Simulation summary

Crystal  Space group  Theory  Volume per atom [Å³ per atom]
AgCaIn2  R3m, #160  WC  25.4
Ti4CuGaN2  P-6m2  r²SCAN  12.6